{"formula": "hexagonal tungsten tantalum sulfide W3TaS8", "sg": "P-6m2", "xc": "r2SCAN+D3(BJ)", "density of states within about 0.4 eV of the Fermi energy [states/eV per atom]": 0.180}
{"formula": "La2MnO4", "sg": "Cmce", "case": "on the lattice of La2CuO4", "xc": "LDA", "density of states within about 0.4 eV of the Fermi energy [states/eV per atom]": 0.287, "spin polarization near the Fermi level [%]": -48.22, "largest atomic spin magnetic moment [μB]": 3.575}
{"formula": "orthorhombic Co5Pt6 intermetallic", "sg": "Immm", "xc": "r2SCAN+rVV10", "density of states within about 0.4 eV of the Fermi energy [states/eV per atom]": 0.839, "spin polarization near the Fermi level [%]": -58.44, "largest atomic spin magnetic moment [μB]": 2.205}
{"formula": "orthorhombic Cu3ZnAl2 intermetallic", "sg": "Immm", "xc": "GGA-PBEsol", "density of states within about 0.4 eV of the Fermi energy [states/eV per atom]": 0.190}